Computed values

compound  space group  case  method  result
RhNiZn2  P4/mmm  -  MACE-MPA-0 (machine-learned potential)  volume 13 Å³/atom
Au3Cu  Pm-3m  +3.6% shear deformation between [110] and [001]  EAM (force field)  energy relative to the unstrained cell 3.100 meV/atom; shear stress 1.800 GPa
Ta2TiN3  Cm  -  PET-OMAD-S (machine-learned potential)  bulk modulus 294 GPa
Mg6Tl2N  Fm-3m  -  PET-OMAD-S (machine-learned potential)  shear modulus (Hill average) 23.17 GPa; Young's modulus (Hill average) 60.21 GPa; elastic constant C11 72.27 GPa; elastic constant C12 38.89 GPa; elastic constant C44 28.86 GPa; Poisson's ratio (Hill average) 0.299